First-principles data

2H-MoS2 (space group P63/mmc), C on S's site next to Cl on S's site, 2H polytype, at the measured lattice, charge -1, atom: Mo with 1 C at 1.99 Å, 4 S at 2.40 to 2.42 Å and 1 Cl at 2.56 Å, 2.0 Å from the defect; DFT (r2SCAN); net Bader charge on Mo in the ground state: 1.33 e; Bader charge difference Δq of Mo (defective minus pristine crystal): 0.07 e